Simulation summary

crystal & space group & case & experiment & functional & result \\
\hline
Ge2Sb2Se2Te3 & Cm, monoclinic & - & - & GLLB-SC & electron band mass 0.23 mₑ \\
WCr3O12 & Pm & - & - & rev-vdW-DF2 & smallest first-neighbour distance of chromium 1.575 angstrom; d_max from Cr to its first coordination shell 1.597 angstrom \\
PdNiGe2 & P21/m, monoclinic & +3% biaxial strain parallel to (001) & - & PET-OMAD-S (machine-learned potential) & atomic volume 15 Å^3/atom \\
SiC & Pmma & - & - & DFT (LDA) & N(E) within ~0.2 eV of EF 0.148 states/eV per atom \\
dhcp Al & P63/mmc & - & - & DFT-PBEsol & N(E) within ~0.2 eV of EF 0.406 states/eV per atom; average band velocity magnitude at EF 12.97 10⁵ m/s \\
Mg2GeSiO6 & R3 & - & - & r²SCAN+rVV10 & atomic volume 9 Å^3/atom \\
SnAu & P63mc, hexagonal & constrained to the SnGe lattice & - & DFT-PBEsol & mean distance to the closest neighbouring atom 2.643 angstrom; mean bond length between the Au site and its 4 nearest neighbours 2.646 angstrom \\
bcc Ni & - & - & Ni (bcc, Im-3m): saturation moment per atom = 0.52 μB (film, grown on GaAs(100), thickness up to 3.5 nm) & DFT-PBEsol & magnetic moment per atom 0.5 μ_B/atom \\